Calculated properties

Formula, Space group, System, Method, Remark, Result
C-doped tetragonal (P42/nmc) HfO₂ with C on 1.56% of anion sites and charge-compensating O vacancies on 1.56% of O sites, -, "supercell of Hf₃₂CO₆₂, σij = 0 for all components", DFT-LDA, "the same calculation in r2SCAN+rVV10 missed its lab check; the tetragonal cell is distorted, and is tetragonal only on average", relative energy (polar Pca2_1 phase = 0) 33.3 meV per formula unit
α-germanium selenide, -, point defect Sr_Ge, r²SCAN+rVV10, -, "nearest-neighbour Sr–Se distance, charge state 0 3.02 angstrom; displacement of Sr from the lattice site in charge state 0 0.58 angstrom"
"Ir(hfac)(CO)₂ + CH₃CH₂I → Ir(C₂H₅)(hfac)I(CO)₂ (gas phase, oxidative addition)", -, hfac: hexafluoroacetylacetonate, PW6B95-D3(BJ)//ωB97X-D3(BJ), the same calculation in ωB97M-V missed its lab check on transition metals' reaction enthalpies; the path may end in a higher isomer of the product, ΔrH(298 K) -52.8 kJ mol⁻¹
a-Al₂O₃-coated a-In₃GaZn₂O₈, -, O atom (bonded to 3 Al at 1.79 to 1.94 Å; 4.3 Å from the defect's centre; 4.4 Å into the amorphous Al2O3 from the other interface) at an O vacancy (charge +2; 3.3 Å into the amorphous Al2O3 from the interface) in a stack, PBEsol ΔSCF on HSE06 geometries, atoms' shifts narrowly missed their lab check; one small model of the interface; includes a wider rearrangement of the stack, O 1s BE shift vs. the same atom without the defect 1.42 eV; initial-state component of the O 1s CLS vs. the same atom in the defect-free cell 1.47 eV; final-state (screening) contribution to the O 1s binding energy shift relative to the same atom in the defect-free structure -0.05 eV
wurtzite aluminum nitride, "P6₃mc, hexagonal", "B_Al-B_Al associate, charge +1, spin 1/2, about C1 symmetry, nucleus: Al with 4 N at 1.85 to 1.96 Å, 1.96 Å from the atom with the most spin", HSE, -, aluminum-27 nuclear quadrupole coupling eQV_zz/h 6.88 MHz; asymmetry parameter of the electric-field-gradient (EFG) tensor 0.48; spin density integrated over the atom's Voronoi cell 0.002 electrons; net s-electron spin within the atom's projector augmented-wave sphere -0.003 electrons; site-projected net spin of p character (PAW sphere) -0.005 electrons; d-orbital spin population in the atom's PAW sphere 0.003 electrons
"H/Si(100)-(2×1) (1 ML, one H per dimer atom)", -, "Cu atom (in C5H12CuNO; bonded to O and N, and to 2 Si of the surface) of the adsorbed product of the step Si-H* + Cu(dmap)2 → Si-Cu(dmap)* + Hdmap (dmap = 1-dimethylamino-2-propoxo), coverage = 0.85/nm2", PBEsol ΔSCF on r²SCAN+rVV10 geometries, not checked against measurements; the product may have lower forms; less sure for a transition metal in a compound, core-level Cu 2p3/2 binding-energy shift (relative to Cu bonded to 2 O and 2 C in gaseous Cu(hfac)(vtms)) -2.18 eV
wet-etch cleavage of the Ge–O bond of Ge(GeH₃)(OH)₂–OGeH₃ (Ge native-oxide cluster model) by HCl(aq), -, "microsolvated by 3 additional H2O, c(preassociated etchant) = 1 mol/L, associative path", ωB97M-V/C-PCM//B3LYP-D4, this method missed its lab check, "effective activation Gibbs energy at 25 °C (maximum rise above the lowest preceding minimum, reactants included) 13.6 kJ mol⁻¹; base-10 logarithm of the per-bond Eyring rate in s⁻¹ at 25 °C and a pre-associated etchant concentration of 1 mol L⁻¹ 10.4"
vacant O site in amorphous In–Ga oxide (In:Ga = 1:5), -, realization no. 3 of the 180-atom cell, HISS + transition-state theory with r²SCAN prefactors, a learned potential made the glass; not checked against measurements; corrected for the glass's own relaxation, "log10(D [cm²/s]) (q = +2, T = 100 °C) -26.7; log10(D [cm²/s]) (q = +2, T = 200 °C) -21.2; log10(D [cm²/s]) (q = +2, T = 300 °C) -17.6; log10(D [cm²/s]) (q = +2, T = 400 °C) -15.2"
wurtzite Al0.67Sc0.33N with Y on 16.7% of the cation sites, -, "(0001) film at +3% biaxial strain, one quasi-random Al24Sc16Y8N48 cell, lowest unconstrained path found for polarization reversal in 48 formula units", r²SCAN+rVV10, -, transition-state volume per cation 25.26 Å³; c/a ratio at the transition state 1.353; calculated band gap Eg (at the transition state) 2.04 eV
bare Ru(0001), -, "ordered monolayer of the carboxylic acid C12H22O2 (R-COOH → RCOO* + ½ H2, R = undec-10-enyl), 4.54 molecules per nm², 2 per cell", r²SCAN+rVV10 on rev-vdW-DF2 geometries, this kind of calculation missed its lab check; such changes were mostly too negative, WF shift vs. uncoated substrate -1.44 eV
reaction Ni(CH2CHCH2)(Cp)* → Ni(cyclo[CCHCHCHCH])(CH2CHCH2)* + H* on Al/Ni-terminated NiAl(110) precovered with 22.4 Ni per nm², -, A = 0.94 nm², rev-vdW-DF2, "this method missed its lab check on clean surfaces' barriers; the barrier may be too high, as the path starts above the reactants' lowest state; only an estimate, as no saddle converged", transition-state energy relative to the gas-phase reactant -2.15 eV
clean (110) surface of InP, -, "reaction H2S(g) → SH* + H* (dissociative adsorption; SH goes to the In atom and H to the P atom) at two top atoms that face each other across a trough (bare In and bare P), simulation cell of area 1.47 nm²", r²SCAN+rVV10, this method missed its lab check on barriers, energy barrier relative to the adsorbed reactants 0.20 eV; E(TS) − E(separated reactants) -0.69 eV; activation energy of the backward reaction 0.25 eV